DFT results

At the r2SCAN+rVV10 level, Na2Ca3PaTe6 [C2/m] shows a conduction-band density-of-states effective mass of 6.9 m_e, a conduction band effective density of states Nc at room temperature of 4.5e+20 per cm³, an energy offset of the next same-spin conduction band of 0.01 eV, a hole density-of-states effective mass of 20 m_e, an effective density of states in the valence band at room temperature of 2.2e+21 per cm³ and a valence-band separation Ev1 − Ev2 within the VBM spin channel of 0.88 eV.